DFT results

[r²SCAN+rVV10] vitreous Al3O3N, reaction Al-N + H2O → Al-OH + H-N of one molecule with one Al-N bond, at one 1.87 Å bond picked for a low transition state, with the attacked Al bonded to 3 O and 1 N, and the leaving N to 4 Al at angles of 87°, 116° and 129° to the bond, with the molecule beside it, before it reacts (remark: a learned potential made the glass; other bonds change too): Bader charge of the attacked Al = 2.46 e, Bader charge of the leaving N = -2.35 e, Bader charge of the molecule's O = -1.35 e, Bader charge of the transferred H = 0.66 e
[r²SCAN+rVV10] vitreous Al2O3, reaction Al-O + CH3OH → Al-OCH3 + H-O of one molecule with one Al-O bond, at one 1.81 Å bond picked as typical, with the attacked Al bonded to 4 O, and the leaving O to 4 Al at angles of 105°, 106° and 109° to the bond, at the transition state (remark: a learned potential made the glass; other bonds change too; a higher saddle may lie on the way): Bader charge of the attacked Al = 2.50 e, Bader charge of the leaving O = -1.60 e, Bader charge of the molecule's O = -1.39 e, Bader charge of the transferred H = 0.66 e
[r²SCAN+rVV10] vitreous HfAl2O5, reaction Al-O + NH3 → Al-NH2 + H-O of one molecule with one Al-O bond, at the transition state for one representative 1.85 Å Al–O bond, attacked Al coordinated by 5 O, leaving O by 3 Al at 100° and 131° to that bond (remark: a learned potential made the glass; other bonds change too): Bader charge of the attacked Al = 2.50 e, Bader charge of the leaving O = -1.53 e, Bader charge of the molecule's N = -1.54 e, Bader charge of the transferred H = 0.65 e
[r²SCAN+rVV10] vitreous AlN, reaction Al-N + NH3 → Al-NH2 + H-N of one molecule with one Al-N bond, at one 1.9 Å bond picked as typical, with the attacked Al bonded to 4 N, and the leaving N to 4 Al at angles of 112°, 116° and 121° to the bond, in the product (remark: a learned potential made the glass; other bonds change too; the attacked bond doesn't fully break): Bader charge of the attacked Al = 2.44 e, Bader charge of the leaving N = -2.00 e, Bader charge of the molecule's N = -1.67 e, Bader charge of the transferred H = 0.36 e
[r²SCAN+rVV10] vitreous MgAl2O4, reaction Al-O + H2O → Al-OH + H-O of one molecule with one Al-O bond, at one 1.75 Å bond picked for a low product, with the attacked Al bonded to 4 O, and the leaving O to 2 Al and 1 Mg at angles of 96° and 132° to the bond, in the product (remark: a learned potential made the glass; other bonds change too; the molecule falls apart with no barrier; the attacked bond doesn't fully break): Bader charge of the attacked Al = 2.49 e, Bader charge of the leaving O = -1.52 e, Bader charge of the molecule's O = -1.50 e, Bader charge of the transferred H = 0.65 e
[r²SCAN+rVV10] vitreous Zr2Al2O7, reaction Al-O + HF → Al-F + H-O of one molecule with one Al-O bond, at one 1.78 Å bond picked as typical, with the attacked Al bonded to 5 O, and the leaving O to 2 Al and 1 Zr at angles of 95° and 136° to the bond, in the product (remark: a learned potential made the glass; other bonds change too; the molecule falls apart with no barrier; the attacked bond doesn't fully break): Bader charge of the attacked Al = 2.50 e, Bader charge of the leaving O = -1.50 e, Bader charge of the molecule's F = -0.90 e, Bader charge of the transferred H = 0.66 e
[r²SCAN+rVV10] amorphous Al2SiO5, reaction Al-O + H2O → Al-OH + H-O of one molecule with one Al-O bond, at one 1.87 Å bond picked as typical, with the attacked Al bonded to 5 O, and the leaving O to 4 Al at angles of 84°, 123° and 138° to the bond, at the transition state (remark: a learned potential made the glass; the highest of 2 saddles): Bader charge of the attacked Al = 2.50 e, Bader charge of the leaving O = -1.53 e, Bader charge of the molecule's O = -1.42 e, Bader charge of the transferred H = 0.62 e